Computed values

With r²SCAN+rVV10, we obtain for AlInN2(100) (Pmc2_1) [wurtzite (11-20)] on top of CuBSe2(101) (I-42d) a work of separation (WoS) of 1.37 J m⁻², a smallest cross-interface atomic separation of 1.85 Å and an interface dipole Δ of -0.42 eV.